DFT results

## Sr2SmSbO6 (P21/c), Sb on Sm's site
HSE06 results
remark: 4f levels left out
charge-state transition level (2+/0) referenced to the VBM: 2.91 eV
charge-state transition level (2+/0) under the CBM: 2.72 eV

## BaY2O4 (Pnma), Zr on Y's site, site 4c at 0.08 0.25 0.89
HSE06 results
remark: further charges may be stable
charge-state transition level (+/0) referenced to the VBM: 4.82 eV
charge-state transition level (+/0) under the CBM: 0.03 eV

## monoclinic Cu2ZrTe3 (C2/m, #12), Cu vacancy (V_Cu), 4i position, fractional coordinates 0.29, 0, 0.58
r2SCAN+rVV10 with HSE06 band edges results
charge-state transition level (0/-) referenced to the VBM: 0.02 eV
charge-state transition level (0/-) under the CBM: 0.28 eV

## monoclinic indium gallium zinc oxide (InGaZnO4) (P2/m, #10), F–W defect pair (F_i–W_In), chemically ordered alloy
HSE06 results
charge-state transition level (2+/+) referenced to the VBM: 2.31 eV
charge-state transition level (2+/+) under the CBM: 0.67 eV

## monoclinic gallia, In–Fe defect pair (In_Ga–Fe_Ga)
r2SCAN results
charge-state transition level (+/0) referenced to the VBM: 0.59 eV
charge-state transition level (0/-) referenced to the VBM: 3.17 eV

## orthorhombic Sr3AlSb3 (Cmce, #64), Sr self-interstitial (Sr_i)
HSE06 results
remark: further charges may be stable
charge-state transition level (2+/+) referenced to the VBM: 0.92 eV
charge-state transition level (2+/+) under the CBM: 0.10 eV
charge-state transition level (+/0) referenced to the VBM: 1.00 eV
charge-state transition level (+/0) under the CBM: 0.03 eV

## orthorhombic Ca2ZnO3 (Cmc2_1, #36), Fe-on-Zn substitution (Fe_Zn)
HSE06 results
charge-state transition level (2+/+) referenced to the VBM: 0.00 eV
charge-state transition level (2+/+) under the CBM: 4.07 eV
charge-state transition level (+/0) referenced to the VBM: 2.77 eV
charge-state transition level (+/0) under the CBM: 1.30 eV

## monoclinic Ag2HgSnTe3S (Cm, #8), F-on-Te substitution (F_Te), on the 2a site, fractional coordinates 0.64, 0, 0.19
DD-RSH-CAM results
charge-state transition level (+/0) referenced to the VBM: 0.64 eV
charge-state transition level (+/0) under the CBM: 0.00 eV

## orthorhombic yttrium oxide fluoride (YOF) (Pnma, #62), Ni-on-Y substitution (Ni_Y)
DD-RSH-CAM results
charge-state transition level (2-/3-) referenced to the VBM: 8.15 eV
charge-state transition level (2-/3-) under the CBM: 0.36 eV

## cubic Na6CdCl8 (Fm-3m, #225), interstitial H (H_i)
HSE06 results
charge-state transition level (+/-) referenced to the VBM: 3.67 eV
charge-state transition level (+/-) under the CBM: 1.93 eV

## orthorhombic P4ON6 (Pnnm, #58), interstitial Cu (Cu_i)
r2SCAN with HSE06 band edges results
remark: further charges may be stable
charge-state transition level (2+/+) referenced to the VBM: 0.59 eV
charge-state transition level (2+/+) under the CBM: 5.43 eV
charge-state transition level (+/-) referenced to the VBM: 3.51 eV
charge-state transition level (+/-) under the CBM: 2.51 eV

## alpha-quartz SiO2 (P3221), S on O's site next to interstitial F
r2SCAN results
charge-state transition level (+/0) referenced to the VBM: 1.34 eV
charge-state transition level (0/-) referenced to the VBM: 2.87 eV